DFT results

GGA-PBE run on Ga3InSb4 (space group Pmm2) (remark: doubtful) finished: ΘD (elastic) = 220.0 K
GGA-PBE run on Co2Fe5 (space group Fmmm), Zn substitutional on Co, 25% Zn substitution finished: unit-cell parameter a = 2.863 Å, unit-cell parameter b = 4.026 Å, c = 28.22 Å, average of the 8 shortest interatomic distances from the doping site = 2.504 Å, lattice volume change on a per-atom basis = 1.030 %
PBE+D3(BJ) run on MoSSe (space group P-3m1), Br substitutional on S, 1 of 8 replaced (remark: doubtful) finished: total spin magnetic moment of the cell = 0.114 Bohr magnetons, maximum site-projected spin moment = 0.032 Bohr magnetons
GGA-PBEsol run on Zr2CN (space group P4/mmm), (110) surface, 9.2 Å film finished: γ_surf = 1.63 J/m2
DFT-LDA run on Te8Se(100) slab (space group C2), d_slab = 7.4 Å (remark: doubtful: it includes the strain energy of another functional's geometry) finished: γ_surf = 0.28 J/m2
GGA-PBEsol run on B2 MgY (space group Pm-3m), (110) surface, 10.8 Å film (remark: doubtful: it includes the strain energy of another functional's geometry) finished: γ_surf = 1.04 J/m2
PET-OMat-S+D3(BJ) (machine-learned potential) run on chalcopyrite CuInSe2 (space group I-42d), (110) surface, 8.3 Å film finished: γ_surf = 0.56 J/m2
PET-OMAD-S (machine-learned potential) run on Sn3SeTe2(10-10) slab (space group P-3m1), d_slab = 15.1 Å finished: γ_surf = 0.40 J/m2
GGA-PBE run on ε-FeSi, neutral vacant Si site, periodic cell with 32 atoms finished: mean outward NN displacement Δr around the defect = -0.036 Å, maximum displacement of a host atom from its unrelaxed position = 0.094 Å
LAK run on ZrCaO3(11-20) slab (space group P3m1), d_slab = 7.1 Å finished: electron affinity (EA) = 0.91 eV
revPBE run on IrTiO3 (space group R3c) finished: ΔHf = -1.54 eV/atom
GGA-PBEsol run on GaAlN2 (space group Cm), neutral interstitial H atom, 32-atom supercell at -1% (11-20) epitaxial strain finished: total spin magnetic moment of the cell = 0.969 Bohr magnetons, maximum site-projected spin moment = 0.083 Bohr magnetons